{"compound": "LuCu6Ta7O22", "space_group": "R-3", "method": "r2SCAN", "net spin moment [Bohr magnetons per atom]": 0.00}
{"compound": "Pt₃IrS₈", "space_group": "No. 10", "method": "r2SCAN", "net spin moment [Bohr magnetons per atom]": 0.00}
{"compound": "As2TeS2", "space_group": "P21", "method": "r2SCAN+rVV10", "net spin moment [Bohr magnetons per atom]": 0.00}
{"compound": "BaCuVO₄", "space_group": "No. 4", "method": "r2SCAN+U", "net spin moment [Bohr magnetons per atom]": 0.00}
{"compound": "KScSi", "space_group": "P4/nmm", "method": "r2SCAN", "net spin moment [Bohr magnetons per atom]": 0.00}
{"compound": "Be₁₀Si₃O₁₆", "space_group": "No. 81", "method": "r2SCAN", "net spin moment [Bohr magnetons per atom]": 0.00}
{"compound": "Sm8Bi", "space_group": "I4/mmm", "method": "r2SCAN+rVV10", "remark": "4f moments left out; the magnetic order is undecided", "net spin moment [Bohr magnetons per atom]": 0.07}
{"compound": "nitrogen trifluoride (NF₃)", "space_group": "No. 161", "method": "rev-vdW-DF2", "net spin moment [Bohr magnetons per atom]": 0.00}